α-cristobalite SiO2(101) with 4.9 single silanols per nm², band of the umbrella of CH3 bonded to C (one mode per cell) at the reacting site after the step O-H* + Si(nPr)(OMe)3 → O-Si(nPr)(OMe)2* + MeOH, 1.6 nm² cell; rev-vdW-DF2 (remark: not checked against measurements; the product may have lower forms); IR intensity per cell with the field normal to the surface 0.9 km/mol